Calculated properties

wolframite-type ScTaO4 (P2/c), O migration by the vacancy mechanism, charge: -2, path: the easiest by r2SCAN on a learned potential's paths -> migration barrier 1.18 eV
3C-SiC, vacancy-assisted diffusion of substitutional oxygen on carbon sites, 2+ charge state by CCSD(T) embedded in RPA+ (remark: r2SCAN's value in the smaller cell, where this and the later corrections are taken, differs from the larger cell's by 0.21 eV; The region's orbitals weren't clearly set apart from the rest in both structures, so the two regions may not be alike; this method missed its lab check) -> migration barrier (in all three dimensions) 5.09 eV
SnO2, Cl migration by the interstitial mechanism, rutile, charge -1 by RPA+ on r2SCAN's orbitals (remark: this method missed its lab check) -> migration barrier (along [0 0 1]) 0.17 eV
LiTaO3 (R3c), Sn migration by the interstitial mechanism, rhombohedral, charge +2 by DFT (r2SCAN) -> migration barrier (in all three dimensions) 3.78 eV
ZrO2 (P21/c), H migration by the interstitial mechanism, monoclinic, charge +1 by hybrid DFT (HSE06) -> migration barrier (within the (1 0 0) plane) 0.47 eV
LaAlO3 (R-3c), Hf migration by the interstitial mechanism, rhombohedral, charge +2, unpaired electrons: 2 by DFT (r2SCAN) (remark: In HSE06 the form with 0 unpaired electrons is 0.05 eV lower, and its own barrier is 2.66 eV) -> migration barrier (in all three dimensions) 2.29 eV
rutile GeO2, vacancy-assisted diffusion of substitutional sulfur on oxygen sites, 2+ charge state by hybrid DFT (HSE06) -> migration barrier (within the (0 0 1) plane) 2.16 eV
α-MnS (Fm-3m), V_{Mn} migration, ion charge: 2, path: the easiest by r2SCAN on a learned potential's paths -> migration barrier 0.82 eV